[DFT (LDA)] MgZrNi2Bi2(110) surface (space group I-42d), film thickness 8.7 Å: ionization energy = 4.22 eV